Calculated properties

[r2SCAN+rVV10] one yttrium atom on free-standing monolayer 1H-WS2 with one tungsten vacancy (remark: not checked against measurements; a trap on the path costs more to leave; leaving the opening costs more): penetration barrier through the sheet from the landing site = 0.16 eV
[RPBE on r2SCAN+rVV10 geometries] one Ti atom on free-standing monolayer 1H-MoS2 with two S vacancies, one in each face and as close as they can be, at 6% biaxial tension (remark: not checked against measurements; the saddle is unconfirmed; assumes that the spin changes freely; leaving the opening costs more): penetration barrier through the sheet from the landing site = 1.20 eV